Within GGA-PBEsol, Al3InN2As2 [Cm] is found to have a wavenumber of the lowest-lying optical phonon at the Brillouin zone centre (negative if imaginary) of 31.47 1/cm.
Within PET-MAD-S 1.6+D3(BJ) (machine-learned potential), ZnBa2SeO6 [Fm-3m] (-1.2% equibiaxial strain in (001)) is found to have a wavenumber of the lowest-lying optical phonon at the Brillouin zone centre (negative if imaginary) of 90.76 1/cm.
Within rVV10, ZrTi2S4Se2 [P3m1] (+0.5% equibiaxial strain in (0001)) is found to have a wavenumber of the lowest-lying optical phonon at the Brillouin zone centre (negative if imaginary) of 24.67 1/cm.
PdCs2Te2 [Immm] was studied in GGA-PBEsol, where its wavenumber of the lowest-lying optical phonon at the Brillouin zone centre (negative if imaginary) equals 36.42 1/cm, its mean electronic dielectric constant ε∞ equals 7.523 and its direction-averaged n(0) equals 2.743.
Mg2H2O3 [P-3m1] was studied in LDA, where its wavenumber of the lowest-lying optical phonon at the Brillouin zone centre (negative if imaginary) equals 146.1 1/cm.
WHf2S3Te3 [P3m1] was studied in r2SCAN+rVV10, where its wavenumber of the lowest-lying optical phonon at the Brillouin zone centre (negative if imaginary) equals 19.02 1/cm.
Within GGA-PBEsol, TlHGeF6 [P1] (lattice parameters set to TlHSnF6 values) is found to have a wavenumber of the lowest-lying optical phonon at the Brillouin zone centre (negative if imaginary) of 31.17 1/cm, a mean electronic dielectric constant ε∞ of 2.183 and a direction-averaged n(0) of 1.478.
Within PET-MAD-S 1.6 (machine-learned potential), Mg3PbSeTe3 [Pmm2] is found to have a wavenumber of the lowest-lying optical phonon at the Brillouin zone centre (negative if imaginary) of 32.35 1/cm.
ZnAgCu2 [P4/mmm] (lattice parameters set to Pd2AgZn values) was studied in HSE, where its wavenumber of the lowest-lying optical phonon at the Brillouin zone centre (negative if imaginary) equals 92.97 1/cm.
Zn2AgLa [F-43m] was studied in MACE-MPA-0 (machine-learned potential), where its wavenumber of the lowest-lying optical phonon at the Brillouin zone centre (negative if imaginary) equals 72.61 1/cm.
MgCa3BaTe5 [Cm] was studied in r²SCAN, where its wavenumber of the lowest-lying optical phonon at the Brillouin zone centre (negative if imaginary) equals 45.79 1/cm.
Within r²SCAN, AlRh2Si2 [P-3m1] (lattice parameters set to Ni2AlSi2 values) is found to have a wavenumber of the lowest-lying optical phonon at the Brillouin zone centre (negative if imaginary) of 196.2 1/cm.